Crystal; Symmetry; System; Theory; Result
ordered Hf0.5Ti0.5Si2; Pmma, orthorhombic; neutral vacancy on the Si sublattice (V(Si)) (site 1 of 4), 48-atom cell, chemical potentials of the pure elements; r2SCAN+D3(BJ)-ATM; formation energy 0.6 eV
Nb5Ni; -; (010) film, about 13 Å thick ({110} on the underlying cubic axes); HISS+SOC; calculated band gap 0.0 eV